Simulation summary

When GaMo$_{2}$C [R3m] is calculated with PBEsol, the direction-averaged ρλ is 10.96 10⁻¹⁶ Ω m², the product of resistivity and electron mean free path in the ab plane is 8.884 10⁻¹⁶ Ω m², the ρλ along the c-axis is 20.53 10⁻¹⁶ Ω m², the Poisson's ratio from the Hill-averaged bulk and shear moduli is 0.262, the longitudinal wave speed c$_{L}$ in a polycrystal is 6.537 km/s and the transverse sound velocity v$_{t}$ of the polycrystalline aggregate is 3.712 km/s.